Computed values

tetragonal SrTiO3 (I4/mcm) by r²SCAN → mass per unit volume 5.11 g cm⁻³, energy above the convex hull of competing phases -47 meV/atom, cohesive energy 6.45 eV atom⁻¹ [expt.: SrTiO3 (perovskite, cubic, Pm-3m): density 5.116 g/cm³ (298 K, X-ray)]
ZnZrN2 (I41/amd) by r²SCAN → mass per unit volume 6.61 g cm⁻³, energy above the convex hull of competing phases 77 meV/atom, cohesive energy 5.23 eV atom⁻¹
Bi3La3O11 (Pn-3, No. 201) by HSE06 → mass per unit volume 7.99 g cm⁻³, energy above the convex hull of competing phases 141 meV/atom
N4Nb2Th (Cmcm, No. 63) by r²SCAN → mass per unit volume 9.07 g cm⁻³, energy above the convex hull of competing phases 76 meV/atom, cohesive energy 6.87 eV atom⁻¹, DOS at E_F 0.21 per eV per atom
SSc2 (P-3m1, No. 164) by r2SCAN+rVV10 → mass per unit volume 3.29 g cm⁻³, cohesive energy 5.26 eV atom⁻¹, DOS at E_F 0.556 per eV per atom
C5H4O3N2S2 (P-1, No. 2) by r2SCAN+rVV10 → mass per unit volume 1.99 g cm⁻³, energy above the convex hull of competing phases 160 meV/atom, cohesive energy 4.92 eV atom⁻¹
CaNbPd6 (P4/mmm, No. 123) by r²SCAN → mass per unit volume 9.94 g cm⁻³, energy above the convex hull of competing phases -18 meV/atom, cohesive energy 4.67 eV atom⁻¹, DOS at E_F 0.21 per eV per atom
PtSe4 (P2_1/c, No. 14) by rev-vdW-DF2 → mass per unit volume 7.58 g cm⁻³, energy above the convex hull of competing phases 63 meV/atom, DOS at E_F 0.22 per eV per atom
InSe (P-3m1) by r2SCAN+rVV10 → mass per unit volume 5.46 g cm⁻³, energy above the convex hull of competing phases -37 meV/atom, cohesive energy 3.31 eV atom⁻¹ [expt.: InSe (phase not stated): density 5.55 g/cm³]
La2SiAs (Cmcm) by r2SCAN+rVV10 → mass per unit volume 5.63 g cm⁻³, energy above the convex hull of competing phases 37 meV/atom, cohesive energy 5.38 eV atom⁻¹, DOS at E_F 0.45 per eV per atom
BiHoS3 (Pnma, No. 62) by r2SCAN+rVV10 → mass per unit volume 6.85 g cm⁻³, energy above the convex hull of competing phases 6 meV/atom
Sr4Zr3O10 (Pbca) by r²SCAN → mass per unit volume 5.27 g cm⁻³, energy above the convex hull of competing phases 5 meV/atom, cohesive energy 6.61 eV atom⁻¹
MgCl2·H2O (Pnma, No. 62) by r2SCAN+rVV10 → mass per unit volume 2.10 g cm⁻³, energy above the convex hull of competing phases -7 meV/atom, cohesive energy 3.69 eV atom⁻¹
SrEr2O4 (Pnma) by HSE06 → mass per unit volume 8.11 g cm⁻³, energy above the convex hull of competing phases -5 meV/atom
Cu2Sc2O5 (Pna21) by r2SCAN+U → mass per unit volume 4.89 g cm⁻³, energy above the convex hull of competing phases 27 meV/atom
Bi4TeY5 (I4/m, No. 87) by r2SCAN+rVV10 → mass per unit volume 7.61 g cm⁻³, energy above the convex hull of competing phases 1 meV/atom, cohesive energy 4.69 eV atom⁻¹, DOS at E_F 0.23 per eV per atom